TiO2 (bulk) (space group P42/mnm), etch reaction TiO2(s) + 4 Htfac(g) → Ti(tfac)4(g) + 2 H2O(g) (tfac = trifluoroacetylacetonate) by HSE06-D3(BJ)//r2SCAN+rVV10 (remark: only r2SCAN+rVV10 has a lab check's verdict) -> overall reaction energy per atom removed 0.91 eV
Si(001)/SiO2 interface, model 2, Si dangling bond (backed by three Si, a centre of the Pb family) near the interface, 1.2 Å into the Si from interface 2, total charge 0, reaction: Si-H + NH3 → Si-NH2 + H2 by HISS (remark: one path at one site in one model; the bonds that change differ from those named; not checked against measurements) -> forward barrier 2.21 eV
TaCl4(hfac) + e⁻ → TaCl4 + hfac⁻ (gas-phase DEA), hfac: hexafluoroacetylacetonato by B2GP-PLYP-D3(BJ)//ωB97X-D3(BJ) (remark: not checked against measurements) -> thermochemical threshold energy at 0 K 0.42 eV
amorphous Al2O3 capped with amorphous ZrO2, O atom (bonded to 3 Zr at 2.03 to 2.19 Å; 2.3 Å from the defect's centre; 1.5 Å into the amorphous ZrO2 from the interface) at an O vacancy (charge 0; 0.1 Å into the amorphous Al2O3 from the interface) in a stack by HSE06 ΔSCF (remark: atoms' shifts narrowly missed their lab check; one small model of the interface) -> core-level O 1s binding-energy shift (relative to the same atom without the defect) 0.15 eV
RuSi (space group Pm-3m), in compression along [111], other stresses relaxed by r2SCAN (remark: past the first instability in r2SCAN) -> volume change (at 24% compressive strain) -9.4 %, volume change (at 26% compressive strain) -9.8 %, volume change (at 28% compressive strain) -10.2 %, volume change (at 30% compressive strain) -10.4 %
amorphous In-Ga oxide (In:Ga = 1:2), O atom (bonded to 3 Ga; 3.88 Å from the defect) at interstitial H (charge -1; as H on metal; nearest metals Ga at 1.6 Å, Ga at 2.0 Å, Ga at 2.9 Å, Ga at 3.0 Å and In at 3.1 Å) by r2SCAN (remark: such values missed their lab check; a learned potential made the glass; usually not the lowest form at this charge) -> quadrupole coupling C_Q of ¹⁷O 6.47 MHz, field-gradient asymmetry η 0.19
hydroxylated m-ZrO2(-111) at a bridging OH coverage of 4.5 nm⁻², Zr atom (bonded to 4 N, and to 2 O of the surface) of intact adsorbed Zr(NMe2)4, at a coverage of 0.75/nm² by HSE06 ΔSCF on r2SCAN+rVV10 geometries (remark: not checked against measurements; a bond of the surface opens; less sure for a transition metal in a compound) -> core-level Zr 3d5/2 binding-energy shift (relative to Zr bonded to 4 N in gaseous Zr(NMe2)4) 0.35 eV
Ru(0001), with a quarter layer of O in hcp hollows (2×2), gain peak (mostly the antisymmetric N-C stretch of CH3 bonded to N) in the infrared difference spectrum (after less before, reacting groups only, field normal to the surface, 20 cm-1 line width) of the step Ti(NMe2)4 → Ti(NMe2)3* + NMe2*, 1.0 nm² surface cell by r2SCAN+rVV10 (remark: such values missed their lab check in r2SCAN+rVV10; the product may have lower forms) -> harmonic wavenumber 1162 cm-1
clean Al(111), ordered monolayer of the alcohol C18H38O (R-OH → RO* + ½ H2, R = octadecyl), 4.84 molecules/nm², 1 per cell by rev-vdW-DF2 -> number of gauche bonds in the tails 0 per cell, mean number of bonds to the surface 2 per molecule, mean bond length from the molecule's O to the surface's Al 1.95 Å
amorphous indium gallium oxide with an atomic In:Ga ratio of 2:1, O atom (bonded to 2 In and 1 Ga; 3.44 Å from the defect) at interstitial H (charge -1; as H on metal; nearest metals In at 1.9 Å, In at 1.9 Å, Ga at 2.3 Å, In at 3.2 Å and Ga at 3.3 Å) by r2SCAN (remark: such values missed their lab check; a learned potential made the glass; usually not the lowest form at this charge) -> quadrupole coupling C_Q of ¹⁷O 4.69 MHz, field-gradient asymmetry η 0.51
vacant As site close to the coherent, pseudomorphic In0.5Al0.5As/In0.5Ga0.5As(001) interface, at a depth of 6.6 Å in the In0.5Ga0.5As from interface 1, with 2 Ga + 2 In as nearest neighbors by r2SCAN (remark: one site in one model; shallow levels aren't counted) -> stable charge across the gap of In0.5Ga0.5As 1 e
GaN(0001), with OH on three in four of the top Ga atoms and H2O on the rest, etch step *Ga + *OH + HCl(g) + H2O(g) → *Ga-Cl + H2O(g) + H2O(g) (HCl turning OH into H2O, with H2O as the proton's relay), 1.05 nm² cell by RPBE//r2SCAN+rVV10 (remark: not checked against measurements; the polar slab has an unscreened field; the surface is metastable, as it has a lower form) -> co-adsorption energy of both molecules before reaction (negative if bound) -0.39 eV, reaction energy (from the separated reactants to the separated products) -0.41 eV, reaction energy (from the separated reactants to the separated products, at the best site found) -0.45 eV, reaction energy (from the separated reactants to the adsorbed products, before desorption) 0.30 eV, desorption energy of both gaseous products -0.70 eV